First-principles data

According to DFT-r2SCAN, Sr4In2Au6Sn7Ge (No. 121) has a D(E) averaged from about 0.4 eV below to about 0.4 eV above EF of 0.277 states/eV per atom.
At the PBEsol+D3(BJ)-ATM level, Nb2CN (No. 187) shows a D(E) averaged from about 0.4 eV below to about 0.4 eV above EF of 0.382 states/eV per atom.
At the DFT-r2SCAN level, a neutral Mo-site vacancy (V(Mo)) in Ti6Mo2SiC3 (No. 5) (24-atom cell) shows a D(E) averaged from about 0.4 eV below to about 0.4 eV above EF of 0.714 states/eV per atom.
According to DFT-r2SCAN, a neutral Ru vacancy (14-fold site) in Hf4Ru5Zn (P4/mmm) (40-atom cell) has a D(E) averaged from about 0.4 eV below to about 0.4 eV above EF of 0.425 states/eV per atom.
At the DFT-HSE06 level, a Si dopant on a C site (Si(C)) in Hf4GaGeC2 (No. 187) (1 in 8) shows a D(E) averaged from about 0.4 eV below to about 0.4 eV above EF of 0.283 states/eV per atom.
At the DFT-PBEsol level, a neutral Hf vacancy in Ti2Hf2MoC5 (R-3m) (40-atom cell) shows a D(E) averaged from about 0.4 eV below to about 0.4 eV above EF of 0.293 states/eV per atom.
At the DFT-PBEsol level, NbW2MoCo8 (No. 156) shows a D(E) averaged from about 0.4 eV below to about 0.4 eV above EF of 1.489 states/eV per atom.
At the PBEsol+SOC level, U3Ru2RhSn3 (No. 174) shows a D(E) averaged from about 0.4 eV below to about 0.4 eV above EF of 1.727 states/eV per atom, a highest spin magnetic moment among all atomic sites of 1.378 μB, a magnitude of the largest atomic orbital magnetic moment of 1.896 μB and a ΔH_mix relative to URuSn (P31m) and URhSn (P31m) of 2.692 meV/atom.
At the DFT-PBEsol level, a Zn dopant on a Pt site (Zn(Pt)) in L12 VPt3 (1 in 24) shows a D(E) averaged from about 0.4 eV below to about 0.4 eV above EF of 0.972 states/eV per atom, a DOS spin polarization near EF of 70.92 %, a total spin magnetic moment of the cell of 11.19 μB and a highest spin magnetic moment among all atomic sites of 1.510 μB.
According to r²SCAN+D3(BJ), Ti2WMoS8 (No. 25) has a D(E) averaged from about 0.4 eV below to about 0.4 eV above EF of 0.501 states/eV per atom.
According to SG4, a neutral Se-site vacancy (V(Se)) (next to 2 Ni and 1 Rh) in RhNi3Se8 (No. 164) (36-atom cell) has a D(E) averaged from about 0.4 eV below to about 0.4 eV above EF of 0.451 states/eV per atom.
At the DFT-PBEsol level, Bi substituting for Sn (site 1 of 2) in CaRu4Sn6 (I-42m) (1 in 18) shows a D(E) averaged from about 0.4 eV below to about 0.4 eV above EF of 0.621 states/eV per atom.
According to DFT-r2SCAN, an In dopant on a Sc site (In(Sc)) (5-fold site) in Sc5Te3 (No. 162) (1 in 30) has a D(E) averaged from about 0.4 eV below to about 0.4 eV above EF of 0.789 states/eV per atom.
According to DFT (LDA), HfMn4P2 (No. 136) has a D(E) averaged from about 0.4 eV below to about 0.4 eV above EF of 0.919 states/eV per atom.
According to DFT-r2SCAN, BaPtAl2 (No. 63) has a D(E) averaged from about 0.4 eV below to about 0.4 eV above EF of 0.501 states/eV per atom.
At the r²SCAN-L level, a neutral O-site vacancy (V(O)) (site 2 of 3) in RhPO5 (No. 15) (28-atom cell) shows a D(E) averaged from about 0.4 eV below to about 0.4 eV above EF of 0.408 states/eV per atom, a total spin magnetic moment of the cell of 0.031 μB and a highest spin magnetic moment among all atomic sites of 0.026 μB.